Computed values

Crystal, Symmetry, System, Theory, Remark, Result
Mg3Y2Cu, P63/mmc, "(10-10) surface, 10.2 Å film", HSE06 hybrid DFT, -, density of states N(E) averaged over approximately E_F ± 0.2 eV 0.664 states/eV per atom
SrLa3MgIn3, R3m, -, PET-MAD-S 1.6 (machine-learned potential), -, formation energy per atom -0.50 eV per atom
L12 CrPt3, -, "Cu-on-Pt substitution (CuPt), substitution level 1/24", HSE06 hybrid DFT, -, density of states N(E) averaged over approximately E_F ± 0.4 eV 0.598 states/eV per atom; DOS spin polarization near E_F 16.99 %; cell spin magnetic moment 26.14 μ_B; highest spin magnetic moment among all atomic sites 3.475 μ_B
Ti7Nb3, C2/m, -, HSE06 hybrid DFT, doubtful: it includes the strain energy of another functional's geometry, formation energy per atom 0.12 eV per atom
rhombohedral Ni3Au2In2 (0001), "R-3m, no. 166", 13.3 Å slab, r2SCAN meta-GGA, -, E_surf 1.19 J/m^2
CaMg5Sn6, -, "(010) slab, approximately 14 Å in thickness, {110}-oriented in the parent tetragonal frame, silver in place of the outermost magnesium", HSE03, -, computed E_g 0.00 eV
tetragonal CrIr2Zn (110), "P4/mmm, no. 123", 5.8 Å slab, GGA-PBEsol, doubtful, E_surf 2.93 J/m^2
rhombohedral calcium zirconium oxide (10-11), "R-3, no. 148", 9.2 Å slab, LAK, doubtful: it includes the strain energy of another functional's geometry, E_surf 1.42 J/m^2
AuAlClBr3, P1, -, r2SCAN+D3(BJ), -, harmonic mean of the directional hole effective masses 0.953 m0
hexagonal ordered Mg2.5Zn0.5Ga, "P6_3/mmc, no. 194", "Cu-on-Zn substitution (CuZn), substitution level 1/6", WC, doubtful: it includes the strain energy of another functional's geometry, substitution energy -0.30 eV
Sc6GaZn, Amm2, -, GGA-PBEsol, -, cell volume per atom 20.3 Å3/atom
tetragonal Ca2ScPd3 (110), "P4/mmm, no. 123", 9.5 Å slab, r2SCAN meta-GGA, -, E_surf 0.86 J/m^2